{"compound": "AuIr₃", "space_group": "R3̄m, No. 166", "system": "(0001) plane strained biaxially by +2%", "method": "HSE06", "volume [Å3/atom]": 15.2}
{"compound": "BrCl₃PdTl₂", "space_group": "Amm2, No. 38", "method": "rVV10", "volume [Å3/atom]": 31.3}
{"compound": "SrSnN2O8", "space_group": "C2/m", "method": "r2SCAN+D3(BJ)-ATM", "volume [Å3/atom]": 11.6}
{"compound": "InSbSe2Te", "space_group": "Cm", "method": "rVV10", "volume [Å3/atom]": 29.4}